Simulation summary

When S substituting for N (site 2 of 4) in HfZr4CN4 (space group I4mm) (1 in 20) is calculated with PBEsol, the substitution energy is 2.11 eV.